Simulation summary

| Formula | Space group | Case | Method | Result |
|---|---|---|---|---|
| Zr4Au3In | No. 123 | neutral Au self-interstitial, periodic cell with 32 atoms | DFT (PBEsol) | DOS near E_F (about ±0.4 eV) 0.885 states/eV per atom |
| K2CaSn2S4 | C2/m | (100) surface, 6.5 Å film | HISS | calculated minimum direct energy gap 2.545 eV |